1. CH3NCH adsorbed on the Si-terminated C54 TiSi2(111) surface: optB88-vdW//rev-vdW-DF2 (remark: the same calculation in rev-vdW-DF2 missed its lab check) formation energy (against CH4(g), NH3(g) and H2(g)) 1.73 eV
2. self-trapped holes (a peroxide at charge +2) in amorphous InGaZnO4 (cooled at 3 K/ps), on atoms within a few Å of an O site at the top of the valence band, originally bonded to Ga at 1.84 Å, Ga at 1.90 Å, Zn at 1.97 Å, In at 2.22 Å, Fermi level at the conduction band minimum, against the perfect film: r2SCAN (remark: a learned potential made the glass; not checked against measurements, and a related check on crystals missed; one site in one model; the holes would rather be in the valence band) formation energy (charge +2) 3.13 eV
3. CCHCHCHC/Ru(10-11) adsorption system: optB88-vdW//rev-vdW-DF2 (remark: the same calculation in rev-vdW-DF2 missed its lab check) formation energy (against CH4(g) and H2(g)) 3.76 eV
4. adsorbed AlHI on Al-terminated θ-CuAl2(001): r2SCAN+rVV10//rev-vdW-DF2 (remark: the same calculation in rev-vdW-DF2 missed its lab check) formation energy (against Al(s) and HI(g)) -1.77 eV
5. interstitial O in amorphous Ga-Zn oxide (Ga:Zn = 1:1), at a site where it rests at charge 0 as a peroxide ion, with O bonded to Zn at 2.10 Å, Ga at 2.25 Å, Ga at 2.27 Å, Zn at 2.34 Å, and O bonded to Zn at 1.98 Å, Zn at 2.06 Å, Zn at 2.06 Å, Fermi level at the conduction band minimum, against ½O2: DD-PBE0 (remark: a learned potential made the glass; not checked against measurements, and a related check on crystals missed; one site in one model) formation energy (charge 0) 1.30 eV, formation energy (charge -2) -2.84 eV
6. H interstitial near the amorphous Al2O3/amorphous In3GaZn2O8 interface, 5.8 Å from interface 1 in a-Al2O3, bonded to 1 O for q = +1 and to 2 Al for q = -1, EF at the VBM of a-In3GaZn2O8, relative to H2 molecules: HSE06 (remark: one site in one model; its depth differs with its charge; not checked against measurements) formation energy (charge +1) -2.62 eV, formation energy (charge -1) 4.44 eV
7. oxygen vacancy near the a-HfO2/a-SiO2 interface, d = 2.7 Å into a-HfO2 from interface 1, 3 Hf nearest neighbors, EF − EV(a-HfO2) = 0, O2-molecule chemical potential: HSE06 (remark: one site in one model; includes a wider rearrangement of the stack; not converged with the cell's size; a lower structure may be missing; not checked against measurements) formation energy (charge +2) -1.91 eV
8. CN adsorbed on Al/Sc-terminated Al3Sc(111): rev-vdW-DF2 (remark: this method missed its lab check; the surface itself rearranges) formation energy (against CH4(g), NH3(g) and H2(g)) 1.83 eV
9. SiH2N(C(CH3)(NCH(CH3)2))(CH(CH3)2)/CoSi2(111) (Si-terminated): RPBE//rev-vdW-DF2 (remark: the same calculation in rev-vdW-DF2 missed its lab check) formation energy (against CH4(g), NH3(g), SiH4(g) and H2(g)) 7.95 eV
10. F on O's site in amorphous In-Zn oxide (In:Zn = 1:2), mean over sites, Fermi level at the conduction band minimum, against ½F2 and ½O2: HSE06 (remark: a learned potential made the glass; not checked against measurements; some sites trap no further electrons) formation energy (charge +1) -1.26 eV
11. nitrogen substituting for oxygen in amorphous gallium zinc oxide with Ga:Zn = 1:2, O site initially coordinated by four Zn (1.95, 1.97, 2.00, 2.02 Å), Fermi level at the CBM, chemical potentials from ½N2 and ½O2: HSE06 (remark: a learned potential made the glass; not checked against measurements, and a related check on crystals missed; a single hole may be bound too weakly; one site in one model) formation energy (charge 0) 4.42 eV
12. Mo(HCl)NCl3 adsorbate on the mixed molybdenum/nitrogen termination of beta-Mo2N(001): RPBE//rev-vdW-DF2 (remark: the same calculation in rev-vdW-DF2 missed its lab check; some starts fell apart, so it may be short-lived) formation energy (against Mo(s), HCl(g), NH3(g) and H2(g)) -3.14 eV
13. Ir(cyclo[C(CHCH3)CHCHCHCH]) adsorbed on Ir(111): r2SCAN+rVV10//rev-vdW-DF2 (remark: the same calculation in rev-vdW-DF2 missed its lab check) formation energy (against Ir(s), CH4(g) and H2(g)) 7.07 eV
14. AlHCl/Cu(111) adsorption system: r2SCAN+rVV10//rev-vdW-DF2 (remark: the same calculation in rev-vdW-DF2 missed its lab check) formation energy (against Al(s) and HCl(g)) -1.97 eV
15. AlH(CH3)2Cl on Al/Rh-terminated RhAl(110): r2SCAN+rVV10//rev-vdW-DF2 (remark: the same calculation in rev-vdW-DF2 missed its lab check; a bond is so stretched that an adsorbate may be little more than its pieces; some starts fell apart, so it may be short-lived) formation energy (against Al(s), CH4(g), HCl(g) and H2(g)) -2.26 eV
16. one added water molecule (whole or as two hydroxyls) in amorphous In-Ga-Zn oxide (In:Ga:Zn = 3:1:1), at a site beside a void where it rests at charge 0 as a whole molecule, with O bonded to In at 2.33 Å, In at 2.59 Å, Fermi level at the conduction band minimum, against water vapour: HSE06 (relaxed in HSE06) (remark: a learned potential made the glass; not checked against measurements, and a related check on crystals missed; without dispersion; one site in one model) formation energy (charge 0) -0.53 eV
17. CHOH/Mo(111) adsorption system: optB88-vdW//rev-vdW-DF2 (remark: the same calculation in rev-vdW-DF2 missed its lab check) formation energy (against CH4(g), H2O(g) and H2(g)) 1.04 eV
18. single N-for-O substitution in an amorphous oxide with cation composition In:Ga:Zn = 4:1:1, relative to half a molecule each of N2 and O2, electron chemical potential at the CBM, O site originally bonded to In at 2.04, 2.09 and 2.12 Å: r2SCAN (remark: a learned potential made the glass; not checked against measurements, and a related check on crystals missed; a single hole may be bound too weakly; one site in one model) formation energy (charge 0) 4.60 eV
19. flake-C10 adsorbed on Rh(211), flake-C10: two fused rings of six bare carbon atoms: RPBE//rev-vdW-DF2 (remark: the same calculation in rev-vdW-DF2 missed its lab check) formation energy (against CH4(g) and H2(g)) 19.58 eV
20. interstitial F in amorphous In-Ga-Zn oxide (In:Ga:Zn = 1:3:2), at a site where it rests at charge -1 as a fluoride ion, with F bonded to Zn at 1.96 Å, Ga at 1.98 Å, Fermi level at the conduction band minimum, against ½F2: r2SCAN (remark: a learned potential made the glass; not checked against measurements; one site in one model) formation energy (charge -1) -3.41 eV
21. Ir(CH3C(O)CHC(CH2)O)(acac)2 adsorbed on Al/Ir-terminated IrAl(110), acac: acetylacetonate: rev-vdW-DF2 (remark: this method missed its lab check) formation energy (against Ir(s), CH4(g), H2O(g) and H2(g)) 14.91 eV
22. HCO on Co/Si-terminated CoSi(100): r2SCAN+rVV10//rev-vdW-DF2 (remark: the same calculation in rev-vdW-DF2 missed its lab check; some starts fell apart, so it may be short-lived; the slab's lower magnetic state isn't used) formation energy (against CH4(g), H2O(g) and H2(g)) 1.34 eV
23. single F-for-O substitution in an amorphous oxide with cation composition In:Ga:Zn = 3:2:1, O site with d(O–Ga) = 2.00 Å and d(O–In) = 2.15, 2.17, 2.23 Å in the defect-free cell, εF at CBM, μ = ½E(F2) and ½E(O2): HISS (remark: a learned potential made the glass; not checked against measurements; one site in one model) formation energy (charge +1) -0.89 eV
24. Ni(tmeda)Cl adsorbed on Si-terminated NiSi2(111), tmeda: tetramethylethylenediamine: RPBE//rev-vdW-DF2 (remark: the same calculation in rev-vdW-DF2 missed its lab check) formation energy (against Ni(s), CH4(g), NH3(g), HCl(g) and H2(g)) 6.22 eV